An O atom (bonded to 2 In and 1 Ga; 3.80 Å from the defect) at an O vacancy (charge +2; the missing O was bonded to 3 In and 1 Ga; nearest metals In at 2.2 Å, Ga at 2.3 Å, In at 2.5 Å, In at 2.6 Å and Ga at 3.8 Å) in amorphous ternary oxide containing indium and gallium in a mole ratio of 1 to 1 was studied in HSE06 on r2SCAN geometries (remark: such values missed their lab check; a learned potential made the glass; the sign means little, as η is near 1), where its ¹⁷O quadrupolar coupling constant C_Q equals 6.32 MHz.
Within LAK on r2SCAN geometries, an O atom (bonded to 3 In at 2.12 to 2.16 Å) in In₂O₃ in the amorphous state (defect-free, quenched sample 3) (remark: such values missed their lab check; a learned potential made the glass) is found to have a ¹⁷O quadrupolar coupling constant C_Q of 2.46 MHz.
An O atom (bonded to 1 In and 2 Ga; 2.62 Å from the defect) at interstitial H (charge -1; as H on metal; nearest metals In at 1.9 Å, In at 2.1 Å, Ga at 3.1 Å, Zn at 3.3 Å and Zn at 3.5 Å) in reduced-density amorphous InGaZnO₄ (ρ = 5.24 g cm⁻³) was studied in LAK on r2SCAN geometries (remark: such values missed their lab check; a learned potential made the glass; usually not the lowest form at this charge), where its ¹⁷O quadrupolar coupling constant C_Q equals 5.58 MHz.
Within HSE06 on r2SCAN geometries, an O atom (bonded to 2 In and 1 Ga; 3.00 Å from the defect) at an O vacancy holding one H (charge -1; as H on metal; the missing O was bonded to 3 In; nearest metals In at 1.8 Å, In at 1.9 Å, In at 2.1 Å, Ga at 3.5 Å and In at 3.7 Å) in amorphous phase of In-Ga-Zn-O with 3:1:1 cation stoichiometry (remark: such values missed their lab check; a learned potential made the glass; it may ionize in a larger cell; metals trap two of the electrons, and in HSE06 such forms are almost never as stable as charge +1) is found to have a ¹⁷O quadrupolar coupling constant C_Q of 5.55 MHz.
An O atom (bonded to 1 In, 1 Ga and 1 Zn; 3.41 Å from the defect) at an O vacancy (charge 0; the missing O was bonded to 1 In and 2 Zn; nearest metals In at 1.8 Å, Zn at 1.8 Å, Zn at 2.2 Å, Zn at 2.8 Å and In at 3.4 Å) in amorphous phase of In-Ga-Zn-O with 1:1:2 cation stoichiometry was studied in r2SCAN meta-GGA (remark: such values missed their lab check; a learned potential made the glass), where its ¹⁷O quadrupolar coupling constant C_Q equals 3.61 MHz and its EFG asymmetry parameter η equals 0.81.
An O atom (bonded to 2 In and 2 Zn; 3.49 Å from the defect) at an O vacancy holding one H (charge +1; as H on metal; the missing O was bonded to 3 In and 1 Zn; nearest metals In at 2.1 Å, In at 2.2 Å, Zn at 2.4 Å, In at 2.8 Å and In at 3.4 Å) in amorphous phase of In-Ga-Zn-O with 10:1:1 cation stoichiometry was studied in HSE06 on r2SCAN geometries (remark: such values missed their lab check; a learned potential made the glass), where its ¹⁷O quadrupolar coupling constant C_Q equals 1.98 MHz.
An O atom (of a hydroxyl; neighbours Zn at 1.93 Å (which has 4 O), Zn at 2.02 Å (5 O), Zn at 2.38 Å (5 O); H at 0.971 Å; 0.97 Å from the defect) at interstitial H (charge -1; as a hydroxyl; nearest metals Zn at 2.4 Å, Zn at 2.4 Å, Ga at 2.5 Å, Zn at 2.6 Å and Ga at 2.8 Å) in amorphous phase of In-Ga-Zn-O with 4:2:3 cation stoichiometry was studied in LAK on r2SCAN geometries (remark: such values missed their lab check; a learned potential made the glass; it may ionize in a larger cell; metals trap two of the electrons, and in HSE06 such forms are almost never as stable as charge +1), where its ¹⁷O quadrupolar coupling constant C_Q equals -5.96 MHz and its EFG asymmetry parameter η equals 0.38.
An O atom (bonded to 1 In, 1 Ga and 1 Zn at 1.81 to 2.09 Å) in amorphous In-Ga-Zn oxide (In:Ga:Zn = 3:1:2) (defect-free, quenched sample 6) was studied in r2SCAN meta-GGA (remark: such values missed their lab check; a learned potential made the glass), where its ¹⁷O quadrupolar coupling constant C_Q equals 4.80 MHz and its EFG asymmetry parameter η equals 0.77.